[r²SCAN+U] tetragonal TlBa2PuF8 (I-4m2, #119): energy above hull = 21 meV/atom, density = 6.45 g/cm³
[r²SCAN] orthorhombic HfFeGe (Pnma, #62): magnetisation = 0.51 T, spin polarisation at Fermi level = -20 %
[r²SCAN] trigonal Rb3Cu2ZnF9 (P-3m1, #164): nearest neighbours (Cu–F) = 2.03 Å, nearest neighbours (Zn–F) = 2.05 Å, nearest neighbours (Rb–F) = 2.88 Å
[r²SCAN+rVV10] Ba2Ag4GeSb3 (P-4m2): field gradient Vzz (Ba) = 2.96 ×10²¹ V/m², field gradient's asymmetry (Ba) = 0.28, quadrupole coupling size (Ba) = 16.9 MHz, highest NQR line (Ba) = 8.56 MHz, field gradient Vzz (Ge) = -18.5 ×10²¹ V/m², field gradient's asymmetry (Ge) = 0.00
[r²SCAN+rVV10] C24H32N4O6 (P-1): hole mass (at 9° from [110]) = 22 m_e
[r²SCAN] monoclinic Pd5Pt2Cu5 (C2/m, #12): mean interband ε2 from 800 to 2500 nm = 47
[r²SCAN] Y5Sc (Cm): magnetisation = 0.25 T, spin polarisation at Fermi level = -4 %
[r²SCAN] ZrSi2 (P6222): states at the Fermi level = 0.40 per eV per atom
[r²SCAN] Sc2Au4ZnAl (R-3m): plasma frequency = 5.37 eV, rms Fermi velocity = 6.50 ×10⁵ m/s, resistivity times mean free path = 12.1 ×10⁻¹⁶ Ω m², lowest plasma frequency = 5.30 eV, highest plasma frequency = 5.50 eV, resistivity times mean free path along best axis = 11.8 ×10⁻¹⁶ Ω m²
[r²SCAN] rhombohedral CaUP2 (R-3m, #166): wavelength (dip in reflectance) = 540 nm, reflectance (dip in reflectance) = 33 %
[r²SCAN] monoclinic Sc5Ga4 (C2/m, #12): shear modulus = 50.9 GPa, Young's modulus = 126 GPa, Poisson ratio = 0.23, density = 4.57 g/cm³, hydrostatic bulk modulus = 78.3 GPa, universal anisotropy index = 0.70
[r²SCAN] monoclinic Ba4PaPu3O12 (C2/m, #12): nearest neighbours (Pa–O) = 2.18 Å, nearest neighbours (Pu–O) = 2.22 Å, nearest neighbours (Ba–O) = 2.67 Å
[r²SCAN] monoclinic VW2Mo2 (C2/m, #12): resistivity times mean free path along worst axis = 9.66 ×10⁻¹⁶ Ω m²
[r²SCAN+U] orthorhombic Sr2Fe2O5 (Fmmm, #69): mean Bader charge (Sr) = 1.60 e, mean Bader charge (Fe) = 1.79 e, mean Bader charge (O) = -1.36 e
[r²SCAN+rVV10] orthorhombic Bi3InS6 (Cmc21, #36): hole mass (along a) = 1.1 m_e, hole mass (along c) = 1.9 m_e, hole mass (along b) = 4.2 m_e
[r²SCAN+rVV10 shifted to the HSE06 gap] orthorhombic Y2PdTe3 (Pnma, #62): refractive index at long wavelengths = 3.74, electronic permittivity = 14.0, refractive index at 589 nm = 4.10, birefringence at long wavelengths = 0.279, birefringence at 589 nm = 0.578, onset of direct absorption at 1 per μm = 0.88 eV
[r²SCAN] tetragonal Fe6IrGe (P4/mmm, #123): permittivity at 633 nm (ε1) = -6.9, permittivity at 633 nm (ε2) = 23
[r²SCAN] stranskiite (CuZn2(AsO4)2): mean Bader charge (Cu) = 1.25 e, mean Bader charge (Zn) = 1.42 e, mean Bader charge (As) = 2.83 e, mean Bader charge (O) = -1.22 e
[r²SCAN+U] triclinic Na4MnSbO6 (P1, #1): electron mass (at 26° from [1−1−1]) = 4.1 m_e, electron mass (at 15° from a) = 5.6 m_e, electron mass (at 21° from the normal to the ab plane) = 12 m_e
[r²SCAN+rVV10] monoclinic La6Sn2SbSe3 (C2/m, #12): states at the Fermi level = 0.25 per eV per atom
[r²SCAN] BaNiRh2 (R-3m): quadrupole coupling size (Ni) = 9.51 MHz, highest NQR line (Ni) = 4.76 MHz, field gradient Vzz (Rh) = 1.37 ×10²¹ V/m², field gradient's asymmetry (Rh) = 0.00
[r²SCAN] orthorhombic NbIrSi (Pnma, #62): mean Bader charge (Nb) = 1.30 e, mean Bader charge (Ir) = -1.78 e, mean Bader charge (Si) = 0.47 e
[r²SCAN] rhombohedral Zr2Nb3W (R-3m, #166) (remark: metallic, and in good metals electrons carry most of the heat): bulk over shear modulus = 4.07, longitudinal sound speed = 4.85 km/s, transverse sound speed = 2.09 km/s, mean sound speed = 2.36 km/s, Debye temperature = 260 K, minimum lattice thermal conductivity = 0.69 W/(m K)
[r²SCAN] tetragonal Mg4AgAl (I422, #97): resistivity times mean free path along worst axis = 13.8 ×10⁻¹⁶ Ω m²